Simulation summary

Ba4SbTe2Br in No. 139, (100) slab, 13.8 Å film by HSE06 -> average nearest-neighbor distance ⟨dNN⟩ 3.407 Å, film thickness (nucleus to nucleus) 10.65 Å, closest atom–atom distance 3.324 Å
Sc4PtIn3 in No. 123, (110) slab, 9.1 Å film by r2SCAN -> average nearest-neighbor distance ⟨dNN⟩ 2.958 Å, film thickness (nucleus to nucleus) 7.057 Å, closest atom–atom distance 2.629 Å
Cu8Al3 in C2/m, (100) surface, 8.0 Å film by r2SCAN -> average nearest-neighbor distance ⟨dNN⟩ 2.502 Å, film thickness (nucleus to nucleus) 7.234 Å, closest atom–atom distance 2.440 Å
Mo2CoNiSi2 in R3m, (11-20) surface, 3.9 Å film by r2SCAN -> average nearest-neighbor distance ⟨dNN⟩ 2.276 Å, film thickness (nucleus to nucleus) 2.065 Å, closest atom–atom distance 2.204 Å
UCuSb2 in No. 129, (101) slab, 11.7 Å film by PBEsol -> average nearest-neighbor distance ⟨dNN⟩ 2.811 Å, film thickness (nucleus to nucleus) 10.83 Å, closest atom–atom distance 2.539 Å
Sc5GeSe5 in No. 12, (100) slab, 17.1 Å film by r2SCAN -> average nearest-neighbor distance ⟨dNN⟩ 2.665 Å, film thickness (nucleus to nucleus) 15.80 Å, closest atom–atom distance 2.565 Å
BaMg5Pt2 in No. 71, (100) slab, 10.8 Å film by r2SCAN -> average nearest-neighbor distance ⟨dNN⟩ 2.726 Å, film thickness (nucleus to nucleus) 8.714 Å, closest atom–atom distance 2.580 Å
NaAsS2 in No. 15, (001) slab, 11.0 Å film by HSE06 -> average nearest-neighbor distance ⟨dNN⟩ 2.385 Å, film thickness (nucleus to nucleus) 8.615 Å, closest atom–atom distance 2.164 Å
TbNi2Ge2 in I4/mmm, (100) surface, 8.0 Å film by PBEsol -> average nearest-neighbor distance ⟨dNN⟩ 2.425 Å, film thickness (nucleus to nucleus) 6.556 Å, closest atom–atom distance 2.295 Å
HfMoAs in P-62m, (10-10) surface, 12.2 Å film by r2SCAN -> average nearest-neighbor distance ⟨dNN⟩ 2.624 Å, film thickness (nucleus to nucleus) 10.60 Å, closest atom–atom distance 2.493 Å
Mg4IrCu2 in No. 166, (0001) slab, 21.1 Å film by r2SCAN -> average nearest-neighbor distance ⟨dNN⟩ 2.611 Å, film thickness (nucleus to nucleus) 19.46 Å, closest atom–atom distance 2.549 Å
Cs2S in Pnma, (010) surface, 13.2 Å film by HSE06 -> average nearest-neighbor distance ⟨dNN⟩ 3.354 Å, film thickness (nucleus to nucleus) 11.94 Å, closest atom–atom distance 3.286 Å
InBN2 in No. 122, (110) slab, 7.9 Å film by HSE06 -> average nearest-neighbor distance ⟨dNN⟩ 1.686 Å, film thickness (nucleus to nucleus) 6.937 Å, closest atom–atom distance 1.456 Å
CeSi2 in I41/amd, (110) surface, 5.7 Å film by r2SCAN -> average nearest-neighbor distance ⟨dNN⟩ 2.563 Å, film thickness (nucleus to nucleus) 4.233 Å, closest atom–atom distance 2.304 Å
TaPd3 in No. 59, (100) slab, 4.5 Å film by r2SCAN -> average nearest-neighbor distance ⟨dNN⟩ 2.583 Å, film thickness (nucleus to nucleus) 2.580 Å, closest atom–atom distance 2.563 Å
Ti6C2N in No. 136, (100) slab, 9.9 Å film by r2SCAN -> average nearest-neighbor distance ⟨dNN⟩ 2.065 Å, film thickness (nucleus to nucleus) 8.984 Å, closest atom–atom distance 1.973 Å
BaLaSi2 in No. 63, (100) slab, 6.8 Å film by r2SCAN -> average nearest-neighbor distance ⟨dNN⟩ 2.832 Å, film thickness (nucleus to nucleus) 5.374 Å, closest atom–atom distance 2.360 Å
galena (PbS), (110) slab, 6.3 Å film by r2SCAN -> average nearest-neighbor distance ⟨dNN⟩ 2.903 Å, film thickness (nucleus to nucleus) 3.999 Å, closest atom–atom distance 2.897 Å
LaCoGe2 in Cmcm, (001) surface, 12.6 Å film by r2SCAN -> average nearest-neighbor distance ⟨dNN⟩ 2.548 Å, film thickness (nucleus to nucleus) 10.74 Å, closest atom–atom distance 2.319 Å
Pt2AuGa2 in P4/mbm, (100) surface, 3.7 Å film by r2SCAN -> average nearest-neighbor distance ⟨dNN⟩ 2.589 Å, film thickness (nucleus to nucleus) 2.140 Å, closest atom–atom distance 2.563 Å
NiSi, (001)-oriented film, about 8 Å thick, with Ti for the outermost Ni by PBEsol -> average nearest-neighbor distance ⟨dNN⟩ 2.322 Å, out-of-plane distance between the outermost atoms 7.734 Å, separation between a replacement atom and the closest atom in the rest of the thin film 2.559 Å
AuSnAs in No. 156, (11-20) slab, 9.8 Å film by r2SCAN -> average nearest-neighbor distance ⟨dNN⟩ 2.667 Å, film thickness (nucleus to nucleus) 7.834 Å, closest atom–atom distance 2.586 Å
YAlN2 in Pna21, (010) surface, 10.5 Å film by HSE06 -> average nearest-neighbor distance ⟨dNN⟩ 1.940 Å, film thickness (nucleus to nucleus) 8.987 Å, closest atom–atom distance 1.799 Å
Pd2CuAl in No. 139, (100) slab, 10.0 Å film by r2SCAN -> average nearest-neighbor distance ⟨dNN⟩ 2.584 Å, film thickness (nucleus to nucleus) 8.062 Å, closest atom–atom distance 2.558 Å
CeCrS3 in No. 62, (010) slab, 5.6 Å film by PBEsol -> average nearest-neighbor distance ⟨dNN⟩ 2.366 Å, film thickness (nucleus to nucleus) 5.538 Å, closest atom–atom distance 2.220 Å
Ta4Rh5In in No. 123, (101) slab, 8.5 Å film by r2SCAN -> average nearest-neighbor distance ⟨dNN⟩ 2.652 Å, film thickness (nucleus to nucleus) 7.708 Å, closest atom–atom distance 2.523 Å
LaNbSi3 in No. 194, (11-20) slab, 6.2 Å film by r2SCAN -> average nearest-neighbor distance ⟨dNN⟩ 2.527 Å, film thickness (nucleus to nucleus) 5.714 Å, closest atom–atom distance 2.343 Å
Hf2TiMoN2 in No. 38, (010) slab, 7.5 Å film by r2SCAN -> average nearest-neighbor distance ⟨dNN⟩ 2.122 Å, film thickness (nucleus to nucleus) 6.439 Å, closest atom–atom distance 2.047 Å
Au3Sb2 in No. 164, (11-20) slab, 9.9 Å film by PBEsol -> average nearest-neighbor distance ⟨dNN⟩ 2.689 Å, film thickness (nucleus to nucleus) 7.883 Å, closest atom–atom distance 2.625 Å
La2Sc2BiSb in No. 107, (100) slab, 9.0 Å film by r2SCAN -> average nearest-neighbor distance ⟨dNN⟩ 3.155 Å, film thickness (nucleus to nucleus) 7.122 Å, closest atom–atom distance 3.016 Å
YHf2Rh3 in No. 123, (110) slab, 9.1 Å film by r2SCAN -> average nearest-neighbor distance ⟨dNN⟩ 2.718 Å, film thickness (nucleus to nucleus) 7.473 Å, closest atom–atom distance 2.589 Å
ScZr3In3 in P63/m, (0001) surface, 9.8 Å film by r2SCAN -> average nearest-neighbor distance ⟨dNN⟩ 3.017 Å, film thickness (nucleus to nucleus) 7.593 Å, closest atom–atom distance 2.960 Å